{"formula": "ordered Hf0.5Ti0.5Se2", "sg": "P-3m1", "xc": "rVV10", "density of states within about 0.4 eV of the Fermi level [states/eV per atom]": 0.239}
{"formula": "ordered InSe0.5S0.5", "sg": "R3m", "case": "isolated sheet, 4L", "xc": "HSE06", "remark": "doubtful", "ionization potential [eV]": 5.95}
{"formula": "PZT 50/50 (Pb2ZrTiO6)", "sg": "Amm2", "case": "(010)-oriented surface, film 12.0 angstroms in thickness", "xc": "PBE", "electron affinity [eV]": 2.87}
{"formula": "β-Ga2O3", "sg": "C2/m", "case": "(100) surface, 12.1 Å film", "xc": "r2SCAN", "theoretical band gap [eV]": 2.60, "experiment": "bulk Ga2O3 (β, C2/m): optical gap 4.7 eV (single crystal, (100) face, UV transmission)"}
{"formula": "Zn2PBr", "sg": "P3m1", "xc": "PBE+D3(BJ)", "lattice constant a [Å]": 3.981, "lattice constant c [Å]": 6.823, "density [g/cm³]": 4.285, "mean distance to the nearest neighbour [Å]": 2.365, "mean distance from Br to its 3 nearest neighbours [Å]": 2.646}
{"formula": "NbMo", "sg": "Cmmm", "case": "(010) surface, 4.6 Å film", "xc": "PBE", "surface energy [J/m2]": 2.43}
{"formula": "Zr3VN4", "sg": "Cmmm", "xc": "r2SCAN", "remark": "doubtful: it includes the strain energy of another functional's geometry", "formation energy [eV/atom]": -1.74}
{"formula": "ZrTi2SnS8", "sg": "Pm", "case": "isolated sheet, 2L", "xc": "PBE+D3(BJ)", "theoretical band gap [eV]": 0.27}